Ba2ScHO3 (I4mm) by r2SCAN => rigidity modulus 44 GPa, Young's modulus (Y) 111 GPa